Simulation summary

compound; space group; case; functional; mean-field TC from exchange constants fitted to the energies of magnetic configurations [K]
rhombohedral CsMnCrBr6; R3, #146; transition: Curie; r²SCAN+U+rVV10 fit to orders, mean field; 325
cubic CrSBr; F-43m, #216; transition: Curie; r²SCAN+rVV10 fit to orders, mean field; 215